Simulation summary

Task: estimate the r2SCAN+rVV10 result for monoclinic Na3ScPu2Se6 (C2/m).
Answer: Pu-site μ_spin magnitude (incl. SOC) 4.62 Bohr magnetons and total spin magnetization with SOC 9.70 μB per formula unit

Q: What does r2SCAN+rVV10 shifted to the HSE06 gap give for monoclinic Cs3GaS3 (C2/m)?
A: The optical absorption edge at 1 μm⁻¹ (direct transitions only) is 4.08 eV, the calculated energy difference ΔE (absorption onset minus band gap) is 0.32 eV, the optical absorption edge at 10 μm⁻¹ (direct transitions only) is 4.35 eV, the linear absorption coefficient (direct transitions, 589 nm) is 0.00 per μm and the theoretical maximum power conversion efficiency of a 0.5 μm thick solar cell from direct absorption is 0.0 %.